Computed values

With RPBE on rescaled rev-vdW-DF2 geometries, we obtain for substitutional Rh at the Al site 2.1 Å below the Al/Ni-terminated NiAl(110) surface (remark: the same calculation in rev-vdW-DF2 missed its lab check on pure metals) a substitutional energy of Rh at the Al site (μ_Rh and μ_Al from the pure solids) of 1.07 eV and a ΔE_seg (this site minus the equivalent site at 4.2 Å depth) of 0.01 eV.